Crystal	Space group	System	observed	Theory	Remark	Result
RhPd2Cu5(100) surface	#139	5.7 Å film	-	DFT-PBEsol	-	surface energy 1.94 J m⁻²
lead tetroxide	#55	-	Pb3O4 (red lead, P42/mbc): band gap = 2.14 eV	DFT (LDA)	-	theoretical maximum gap around the Fermi energy 0.970 eV; theoretical highest occupied to lowest unoccupied eigenvalue gap 0.970 eV
K2NaZnF6	#87	Cd_Zn defect, 1 in 4	-	PET-OMat-S (machine-learned potential)	-	substitution energy 0.95 eV
1T-zirconium(IV) telluride	-	Mo_Zr defect, 1 in 9	-	rVV10	doubtful	electronic density of states near the Fermi level (within about 0.4 eV) 0.384 states/eV per atom; total spin moment m_s of the cell 2.262 μB; largest atomic spin magnetic moment 1.776 μB
Ta2WMn(100) surface	#51	8.9 Å film	-	BEEF-vdW	-	E_vac − E_F 4.84 eV
TiV2Ru	F-43m	-	-	DFT-r2SCAN	-	unit-cell parameter a 6.046 Å
Zr5Te4(101) surface	#87	10.8 Å film	-	DFT-PBEsol	-	electronic density of states near the Fermi level (within about 0.2 eV) 0.795 states/eV per atom
Zr5S2	C2/c	(001) surface, 12.7 Å film	-	DFT-r2SCAN	-	E_vac − E_F 3.48 eV
Li5GaS4	P21/m	Se substituting for S (site 1 of 3), 1 in 16	-	DFT-PBEsol	-	theoretical maximum gap around the Fermi energy 2.660 eV; theoretical highest occupied to lowest unoccupied eigenvalue gap 2.660 eV
TaNb4Mn5(101) surface	#123	8.9 Å film	-	r2SCAN+SOC	-	theoretical E_g 0.00 eV
YMn2PN(100) surface	#63	5.4 Å film	-	DFT-r2SCAN	-	electronic density of states near the Fermi level (within about 0.2 eV) 0.515 states/eV per atom; spin polarization around the Fermi energy -0.05 %; largest atomic spin magnetic moment 3.130 μB
CeCo2P2	I4/mmm	neutral Ce vacancy, 25-atom cell, from the pure elements	-	PET-OMat-S (machine-learned potential)	-	E_form 3.69 eV